| Crystal | Symmetry | Case | Functional | Result |
|---|---|---|---|---|
| skippenite (Bi2Se2Te) | - | 2D slab, 3L | PBE+D3(BJ) | energy of cleavage 0.4 J/m2 |
| HfSnO4 | P2_1/m, monoclinic | (010)-oriented surface, 3.5 Å thick layer | PBE0@PBE | calculated band gap Eg 5.2 eV |